Simulation summary

## Au12 Ba11 Bi12 in P6$_{3}$22
r²SCAN results
magnetic moment per atom: 0.00 μ_B/atom

## Al2 In4 S9 in P2$_{1}$
r2SCAN+rVV10 results
compression modulus: 40 GPa

## P1 Pt8 Te7(0 0 1) in Cm
the study of adsorption in HSE06 (starting from r2SCAN's structures) results
E$_{ad}$ of H using HSE06: -0.23 eV

## B2 Co5 Lu2 Mn1 in P4/mbm
r²SCAN results
remark: the magnetic order is undecided
largest atomic magnetic moment: 3.55 Bohr magnetons
magnetization: 0.00 T
unsigned degree of spin polarisation at E$_{F}$: 0.00 %
FM stabilisation energy against the most favourable competing order: -11 meV per magnetic atom

## K1 Pt1 S4 V1(0 0 1) in P4$_{2}$/mnm, slab: large
the study of adsorption in HSE06 (starting from r2SCAN+rVV10's structures) results
E$_{ad}$ of H using HSE06: 0.30 eV

## Al3 B1 C1(0 1 0) in Pnma
r²SCAN results
surface energy σ: 1.97 J/m^2

## Ca4 Hf3 N10 Ta2 in C2/m, compare: mixture
LDA results
LDA equilibrium volume: 12.59 A^3/atom
LDA formation energy: -1.740 eV/atom

## Lu2W3O12 in R-3c
r²SCAN results
shear modulus G: 18 GPa
E-modulus: 48 GPa